| compound | space group | case | theory | remark | VBM depth below vacuum [eV] |
|---|---|---|---|---|---|
| GaNa5Ge2(001) slab | #11 | 8.1 Å film | HISS | - | 2.81 |
| CdLiBO3(001) slab | #2 | 16.5 Å film | rVV10 | - | 6.07 |
| Nb2Mg2O7(010) slab | #12 | 4.4 Å film | vdW-DF-C09 | - | 6.36 |
| HPbOI | #12 | two-dimensional structure, 3 layers | BEEF-vdW | - | 5.95 |
| Ba2HfO4 | I4/mmm | (001) surface, 13.3 Å film | PBEsol | - | 3.82 |
| InRbPo(001) slab | #63 | 5.5 Å film | HSE06 | - | 3.66 |
| RhPoAt | #12 | two-dimensional structure, 1 layer | r2SCAN+D3(BJ) | - | 4.81 |
| ZnCdMg2Se4(010) slab | #8 | 6.3 Å film | HISS | - | 6.86 |
| Ga2In2As3Sb(010) slab | #8 | 4.2 Å film | r²SCAN | - | 5.34 |
| TlHoS2(11-20) slab | #166 | 4.0 Å film | PBEsol | not the ground state | 5.32 |
| Cd5MgTe6(010) slab | #8 | 20.6 Å film | vdW-DF2 | - | 5.63 |
| VNaCs2O4(010) slab | #11 | 6.1 Å film | HSE03+SOC | - | 5.44 |